Calculated properties

Formula	Symmetry	System	Method	Remark	Result
Hf₂CSn MAX phase	P6₃/mmc, No. 194	neutral missing C atom (VC), 32 atoms per supercell, pure elements as reference	MACE-MPA-0 (machine-learned potential)	-	E_form 3.3 eV
Al₂GaP₃	Cm, No. 8	Zn-on-Ga substitution (ZnGa) (site 2 of 2), with 25% zinc	GGA-PBE	-	a-axis lattice constant 20.16 Å; unit-cell parameter b 3.872 Å; c 6.407 Å; ⟨d_NN⟩ (dopant site, 4-fold coordination) 2.379 Å; relative change in mean atomic volume -0.249 %
Si3Sn2C	P321	-	GGA-PBEsol	-	average volume per atom 20 Å^3/atom
6H-perovskite Ru₂CaBa₃O₉	-	neutral missing Ba atom (VBa) (site 1 of 2), 30-atom simulation cell	GGA-PBEsol	doubtful: the cell isn't fully relaxed	total spin moment per cell 5.054 μB; largest single-site spin moment (m_max) 1.023 μB
InAlO3	R3c	-	MACE-MPA-0+D3(BJ) (machine-learned potential)	-	enthalpy of formation -2.5 eV per atom
In5AlAs4P2	Pmm2	Zn substituting for In (site 2 of 3), 1 in 10	GGA-PBEsol	-	ΔE_sub 0.5 eV
CrSBr	Pmmn	sheet, 1 layer	r²SCAN+rVV10	-	net spin moment 1.0 μB per atom
In₂Au	Fm3̄m, No. 225	(110) surface, 11.5 Å thick film	GGA-PBEsol	-	electron work function 4.4 eV
GeSc₂Te₄	I4̄m2, No. 119	(100) surface, 14.6 Å thick film	r2SCAN meta-GGA	-	EA 4.2 eV
cotunnite-type PbF₂	-	(010) surface, 7.7 Å thick film	GGA-PBEsol	-	surface energy 0.2 J/m2
B1 ZnO	-	(110) surface, 6.1 Å thick film	MACE-MPA-0+D3(BJ) (machine-learned potential)	-	surface energy 1.8 J/m2
In₂TlSbS₄	I4̄2m, No. 121	-	rSCAN	doubtful: it includes the strain energy of another functional's geometry	ΔE_mix vs. I4̄3m Tl₃SbS₄ and I4̄3m In₃SbS₄ 0.190 meV per atom